At the SCAN level, HgLi$_2$SiSe$_4$ [I$\bar{4}$2m, No. 121] (remark: doubtful: it includes the strain energy of another functional's geometry) shows a ΔH$_f$ of -0.81 eV per atom.
According to SCAN+rVV10, Pt$_2$MnHf [P4/mmm, No. 123] has a ΔH$_f$ of -1.06 eV per atom.
According to PET-OMat-S (machine-learned potential), Li$_4$Sr$_2$Ba [Immm, No. 71] has a ΔH$_f$ of 0.05 eV per atom.
According to r2SCAN, MnLaMg$_2$Ba [P4/mmm, No. 123] (remark: doubtful) has a ΔH$_f$ of 0.15 eV per atom.
According to r2SCAN, NiCaO$_2$ [P4/mmm, No. 123] has a ΔH$_f$ of -2.03 eV per atom.
According to MS0, ordered Sn$_{0.8}$Ge$_{0.2}$Te [I4/mmm, No. 139] has a ΔH$_f$ of -0.19 eV per atom.
At the PBEsol level, GaAlCuTe$_4$ [P222, No. 16] shows a ΔH$_f$ of -0.23 eV per atom.
According to PBEsol, PtMn$_3$ [Pm$\bar{3}$n, No. 223] (remark: not the ground state) has a ΔH$_f$ of 0.03 eV per atom.